Within LDA, wurtzite ZnO doped with 33.3% Mg on the cation sites ((0001) film, equibiaxial strain -2%, one SQS realization (Zn<sub>32</sub>Mg<sub>16</sub>O<sub>48</sub>), single polarization domain) (remark: not checked against measurements) is found to have a piezoelectric stress constant e33 of 1.16 C m⁻², a piezoelectric stress constant e31 of -0.76 C m⁻², a piezoelectric stress constant e15 of -0.60 C m⁻² and a substrate-clamped piezoelectric coefficient (e<sub>31</sub>,f) of -1.32 C m⁻².

W<sub>In</sub> in bixbyite In<sub>2</sub>O<sub>3</sub> (Ia-3) (at the 24d position, 6 × O at ⟨d⟩ = 2.19 Å) was studied in DD-RSH-CAM (remark: a lower state may be missing; spin-orbit coupling matters here, and is left out; less sure for a partly filled d or f shell; the host's gap may be too wide), where its triple donor level (2+/3+) above E<sub>v</sub> equals 3.14 eV and its triple donor level (2+/3+) below E<sub>c</sub> equals 0.53 eV.

Within transition-state theory on optB88-vdW//r²SCAN+rVV10, (1-ethyl-1,4-cyclohexadiene)(ethylbenzene)ruthenium adsorbed on a full inhibitor layer of trimethoxy(propyl)silane (bound by Si(nPr)(OMe)3 → SiC6H15O3* + ½ H2; 1.9 per nm²) on bare ruthenium(0001) (A = 1.57 nm², P = 10 Pa) (remark: not checked against measurements; with estimated vibrations) is found to have a log₁₀ of the equilibrium fractional surface coverage of the undissociated molecule at 250 °C, reactions excluded of -5.9.

Within one-shot HSE06 on r²SCAN+rVV10 orbitals and geometries, a free-standing ZrO<sub>2</sub> slab (parent phase: monoclinic P21/c, orientation: (010), cation layers: 6) (1 H<sub>2</sub>O(ads) per side per cell, cell area 27 Å²) (remark: not checked against measurements) is found to have an excess energy over the bulk monoclinic (P21/c) polymorph and free H<sub>2</sub>O molecules at 0 K of 173.3 meV per cation.

the gas-phase reaction AlFCl2 → AlCl2 + F was studied in ωB97M(2)//PBE0-D3(BJ) (remark: not checked against measurements), where its bond dissociation enthalpy, ΔH_298 equals 634.7 kJ mol⁻¹.

Within scalar-relativistic MP2, the Ca–Ga pair (neutral atoms, isolated) (pair energy minus the sum of the isolated-atom energies, lowest state found) (remark: not checked against measurements) is found to have a potential energy of interaction with the atoms 0.5 Å apart of 1150.0 eV, a potential energy of interaction with the atoms 0.6 Å apart of 614.8 eV, a potential energy of interaction with the atoms 0.7 Å apart of 358.8 eV, a potential energy of interaction with the atoms 0.8 Å apart of 225.5 eV, a potential energy of interaction with the atoms 0.9 Å apart of 148.2 eV and a potential energy of interaction with the atoms 1 Å apart of 98.84 eV.

A Cl atom (in ClSi; bonded to Si) of reacted SiCl2 (split into ClSi (on Si) and Cl (on Si)) on bare Si(100) p(2×2) surface with tilted dimers (coverage = 0.85/nm2) was studied in r²SCAN ΔSCF on r²SCAN+rVV10 geometries (remark: its lab check passed, but had no case like this; other products may be lower), where its Cl 2p3/2 XPS binding energy referred to the vacuum level of the surface before adsorption and calibrated to a single measured peak equals 204.35 eV.

the gas-phase dissociative ionization e⁻ + MoCp(OMe) → Mo(OMe) + Cp⁺ + 2 e⁻ was studied in PBE0-D3(BJ)//ωB97X-D3(BJ) (remark: not checked against measurements), where its thermodynamic threshold energy at 0 K equals 12.31 eV.

Within r²SCAN+rVV10, wurtzite Al<sub>0.83</sub>Sc<sub>0.17</sub>N doped with 4.17% Y on the cation sites (zero stress, single Al<sub>38</sub>Sc<sub>8</sub>Y<sub>2</sub>N<sub>48</sub> SQS, monodomain state) is found to have a clamped-ion piezoelectric constant e33 of -0.50 C m⁻², an e33^int of 2.46 C m⁻² and a clamped-ion elastic constant C33 of 400 GPa.

Within RPBE//rev-vdW-DF2, the ε-TaN(10-11) surface reaction TaI<sub>2</sub>(ad) + H(ad) → TaI(ad) + HI(ad) (N termination) (remark: no saddle, and the path may rise further) is found to have an activation energy along the proposed path, from separately adsorbed reactants of 2.55 eV.

Ni adatom on freestanding monolayer 1T-SnS<sub>2</sub> was studied in rev-vdW-DF2 (remark: not checked against measurements), where its formation energy of the neutral defect relative to bulk fcc Ni equals 0.21 eV.

An In atom (bonded to 5 O; 3.18 Å from the defect) at interstitial H (charge -1; as a hydroxyl; nearest metals Ga at 2.4 Å, Zn at 2.6 Å, Zn at 2.6 Å, In at 2.8 Å and Ga at 2.9 Å) in amorphous indium gallium zinc oxide with an atomic ratio of In:Ga:Zn = 2:2:1 was studied in HSE06 on r²SCAN geometries (remark: such values missed their lab check, which had only other elements; a learned potential made the glass; it may ionize in a larger cell; metals trap two of the electrons, and in HSE06 such forms are almost never as stable as charge +1; the sign means little, as η is near 1), where its ¹¹⁵In NMR quadrupolar coupling parameter C_Q equals 229 MHz.

gaseous ReOCl3⁺ (doublet, cation of: trichlorooxorhenium) was studied in ωB97X-D3(BJ), where its ∠(Cl–Re–O)_max equals 119 degrees.

Within r²SCAN+rVV10, pseudomorphic cobalt on copper (110) is found to have a pseudomorphic biaxial strain against an fcc (110) layer at unchanged atomic volume (positive if stretched) of 2.3 %.

Within rev-vdW-DF2//r²SCAN+rVV10, the reaction HfCp(NMe2)3 → C11H22HfN3* + H* (by C-H scission; HfCp(NMe2)3 = (cyclopentadienyl)tris(dimethylamido)hafnium) at a full inhibitor layer of hexafluoroacetylacetone (enol) (bound by Hhfac → C5HO2F6* + ½ H2; 2.7 per nm²) on bare copper(111) (supercell area of 1.48 nm²) (remark: not checked against measurements; an unconfirmed saddle; the inhibitors move aside, over an unknown barrier) is found to have an apparent barrier (transition state vs. separated reactants) of 0.97 eV, an energy barrier with respect to the adsorbed state of 1.50 eV and an increase in TS energy caused by the inhibitor, relative to the uninhibited surface, each at its best site of 1.32 eV.

MoO2Cl2 adsorbed on a full inhibitor layer of aniline (bound by aniline + OH* → C6H6N* + H2O; 3.4 per nm²), less one molecule per cell, on amorphous SiO<sub>2</sub> with 4.1 OH/nm² (A = 1.45 nm², P = 10 Pa) was studied in transition-state theory on optB88-vdW//r²SCAN+rVV10 (remark: not checked against measurements; one patch of a glass that a learned potential made; the slab has a lower form; with estimated vibrations), where its log₁₀ of the equilibrium fractional surface coverage of the undissociated molecule at 400 °C, reactions excluded equals -8.1.